First-principles data

PET-OMat-S (machine-learned potential) gives SrPtSb (P-6m2) (+0.75% (0001) biaxial strain) an E(ε) − E(0) of 1.417 meV/atom and an average of the two in-plane principal stresses (tension taken as positive) of 1.129 GPa.

PBE predicts that a nanosheet of YNbN2Br2 (remark: doubtful) has a VBM depth below vacuum of 6.75 eV.

PET-OMAD-S (machine-learned potential) gives Hf3ZrO8 (Amm2) (-0.5% axial strain in the [001] direction) a volume of 10.9 A^3/atom.

r2SCAN gives BST 50/50 (BaSrTi2O6) (Cm) (+3% shear, axes [100] and [010]) an electron effective mass of 0.69 m0.

LAK predicts that LiAlTi2O6 (Pmm2) (remark: doubtful: it includes the strain energy of another functional's geometry) has a formation energy per atom of -2.97 eV/atom.

PBE predicts that CdMnTe2 (Cm) ((001) in-plane biaxial strain of +1.5%, no out-of-plane cell relaxation) has a largest local spin magnetic moment μ_spin of 4.689 μ_B, an E(ε) − E(0) of 4.176 meV/atom and an average of the two in-plane principal stresses (tension taken as positive) of 1.266 GPa.

PET-OMAD-S (machine-learned potential) gives SrHfC3N6 (R3) (+2.25% shear, axes [0001] and [1-100]) an E(ε) − E(0) of 0.592 meV/atom and a τ_shear of 0.532 GPa.

PBE+D3(BJ) gives SnGeP2 (R3m) a volume of 26.2 A^3/atom.

PET-MAD-S 1.6 (machine-learned potential) gives In3GaP4 (Pmm2) (+1.5% (001) biaxial strain) a volume of 24.6 A^3/atom.

r2SCAN gives TaSiC2 (R3m) (-1.6% uniaxial strain along [1-100]) a mean lateral strain ε_lat of 0.362 %.

GFN1-xTB (tight binding) gives GeSi5C6 (Cm) a volume of 11.4 A^3/atom.

PBE predicts that KFeSSe (Cc) (remark: not the ground state) has an a of 7.173 Å, a b-axis length of 11.55 Å, a length of lattice vector c of 5.484 Å, a mass per unit volume of 3.260 g/cc, an average nearest-neighbor distance of 2.510 Å and an angle β between the conventional lattice vectors a and c of 112.6 °.